Calculated properties

Calculations on the band of the wag of NH2 bonded to Hf and Si (the higher in wavenumber of 2 such; one mode per cell) at the reacting site after the step N-H* + HfCl4 → N-HfCl3* + HCl on α-cristobalite SiO2(101) with a surface NH2 density of 4.9 nm⁻² (computational cell 1.6 nm² in area) with rev-vdW-DF2 (remark: not checked against measurements; one of several forms of this termination; the product may have lower forms) yield an integrated IR absorption intensity per cell, polarised along the surface normal of 27 km/mol.